HSE06 gives Sr$_{3}$Y$_{4}$O$_{9}$ in R3 a computed band gap of 5.21 eV.
PBEsol gives Pb$_{3}$SSe$_{2}$ in P$\bar{3}$m1 a computed band gap of 0.17 eV.
optB86b-vdW gives ordered Ti$_{2}$Mo$_{0.5}$W$_{0.5}$C$_{2}$ in Pm (ε$_{biax}$ = -0.75% in the (001) plane) an electronic DOS in a window of about ±0.2 eV centered on the Fermi energy of 0.343 states/eV per atom.
vdW-DF-cx gives RbNaO in F$\bar{4}$3m a CBM effective mass of 0.34 m_0.
PET-OMat-S (machine-learned potential) gives Ta$_{3}$W$_{2}$Ti in P4/mmm a G$_{H}$ of 48.18 GPa, a modulus of elasticity (Hill average) of 133.2 GPa, a C$_{11}$ of 274.1 GPa, a C$_{12}$ of 152.8 GPa, a C$_{13}$ of 148.9 GPa and a C$_{33}$ of 252.3 GPa.
LDA predicts that Y$_{2}$CrN in R$\bar{3}$m (+3% biaxial strain in (0001), no Poisson relaxation) has a magnetic moment of 0.98 μB/atom.
r²SCAN+D3(BJ)-ATM predicts that Al$_{2}$HfO$_{5}$ in C2/c has a relative permittivity ε$_{r}$ (electronic contribution, averaged over directions) of 3.599 and an orientationally averaged refractive index in the long-wavelength limit of 1.897.
r2SCAN gives barium gallate (BaGa$_{2}$O$_{4}$) in P6$_{3}$22 a mean atomic volume of 15.9 Å^3/atom.
r2SCAN gives TiV$_{2}$C$_{2}$N in C2 an electronic DOS in a window of about ±0.4 eV centered on the Fermi energy of 0.544 states/eV per atom, a highest Γ-point phonon frequency of the simulation cell of 731.0 1/cm and a formation energy referenced to the Immm phases of Ti$_{3}$C$_{2}$N and V$_{3}$C$_{2}$N of 15.53 meV atom⁻¹.
r2SCAN predicts that K2Ba2BiSb in P-4m2 has a heat of formation of -0.93 eV atom⁻¹.
r2SCAN gives ordered Ga$_{0.2}$Al$_{0.8}$N in I4/m (at 4 GPa) a computed band gap of 4.22 eV.
r2SCAN gives Y2ScPt6Pd3 in C2/m a heat of formation of -1.02 eV atom⁻¹.
PET-OMAD-S (machine-learned potential) predicts that Mg2CuGaSe4 in I-42m has a mean atomic volume of 23.7 Å^3/atom.
PET-OMAD-S (machine-learned potential) predicts that Hf$_{3}$InN in Cmcm has a mean atomic volume of 17.4 Å^3/atom.
r2SCAN predicts that In$_{3}$Au$_{4}$Zn in P4/mmm has a heat of formation of -0.12 eV atom⁻¹.
r2SCAN gives ordered Ga$_{0.5}$Al$_{0.5}$BP$_{2}$ in Amm2 (remark: doubtful) a CBM effective mass of 0.37 m_0.